| crystal | symmetry | theory | result |
|---|---|---|---|
| AgScSi2O6 | C2/c | r²SCAN | electric field gradient (EFG) V_zz at silver nuclei 7.97 ×10²¹ V/m²; η_Q(Ag) 0.27; electric field gradient (EFG) V_zz at scandium nuclei 1.78 ×10²¹ V/m²; η_Q(Sc) 0.70; magnitude of C_Q(Sc) 9.48 MHz; frequency of the uppermost Sc NQR line 1.93 MHz |
| Ti2NiAu | P4mm | r²SCAN | Fermi-level density of states g(E_F) in the presence of SOC 0.65 per eV per atom |
| NiSn2F6 | P-3 | r2SCAN+U+rVV10 | bulk-to-shear modulus ratio 1.63; longitudinal sound velocity 3.28 km/s; shear wave velocity 1.91 km/s; Debye velocity 2.11 km/s; Debye temperature 262 K; lower limit of lattice thermal conductivity 0.68 W m-1 K-1 |
| VRh4Pt2 | C2/m | r²SCAN | C11 451 GPa; C12 211 GPa; C13 162 GPa; C22 406 GPa; C23 212 GPa; C33 451 GPa |
| BaPb2BrF5 | P4/nmm | r²SCAN | G-modulus 16.2 GPa; Young's modulus (Y) 43.0 GPa; Poisson ratio 0.33; ρ 6.99 g cm⁻³; B 41.1 GPa; universal anisotropy index (5G_V/G_R + K_V/K_R − 6) 0.99 |
| K2PuCl5 | Pnma | r2SCAN+U | electric field gradient (EFG) V_zz at potassium nuclei 0.85 ×10²¹ V/m²; η_Q(K) 0.96; magnitude of C_Q(K) 1.23 MHz; frequency of the uppermost K NQR line 0.705 MHz |
| K4Na2BiSb | P-6m2 | r2SCAN+rVV10 | electric field gradient (EFG) V_zz at bismuth nuclei 3.07 ×10²¹ V/m²; η_Q(Bi) 0.00; magnitude of C_Q(Bi) 31.4 MHz; frequency of the uppermost Bi NQR line 5.23 MHz; electric field gradient (EFG) V_zz at antimony nuclei -0.012 ×10²¹ V/m²; η_Q(Sb) 0.00 |
| Y2Cu3Sn6 | I4mm | r²SCAN | ρλ along the worst axis 36.0 ×10⁻¹⁶ Ω m² |